Calculated properties

crystal & system & theory & remark & net Ru deposition per ALD cycle at 300 °C [atoms/nm²] & net Ru deposition per ALD cycle at 400 °C [atoms/nm²] \\
\hline
thermal ALD of Ru on Ru(10$\bar{1}$1) using Ru(DMPD)2 and N$_2$H$_4$ & doses: 10 Pa for 2 s then 100 Pa for 10 s, with 5 s purges, dmpd: 2,4-dimethylpentadienyl & a mean-field microkinetic model on optB88-vdW//rev-vdW-DF2 (worse than guessing on published processes) & this model missed its lab check; the model has no sink for the precursor's carbon, so any that stays limits growth; self-limited growth & 0.28 & 0.31 \\